Computed values

clinopyroxene CaFeGe₂O₆ (001) surface, 7.8 Å film; PBEsol+DMFT; largest long-lived d-shell local moment in the paramagnetic state: 3.877 μB; maximum short-time (τ = 0) d-shell moment: 3.894 μB
Co1 Nb1 [Pnma, no. 62]; PBEsol+DMFT; largest long-lived d-shell local moment in the paramagnetic state: 0.127 μB; maximum short-time (τ = 0) d-shell moment: 1.740 μB; effective mass enhancement: 1.241
L12 Pd₃Sn, Ru_Sn, 1 in 8; PBEsol+DMFT; largest long-lived d-shell local moment in the paramagnetic state: 2.008 μB; maximum short-time (τ = 0) d-shell moment: 2.318 μB
RhPtGe [F-43m]; PBEsol+DMFT; largest long-lived d-shell local moment in the paramagnetic state: 0.033 μB; maximum short-time (τ = 0) d-shell moment: 1.175 μB; effective mass enhancement: 1.077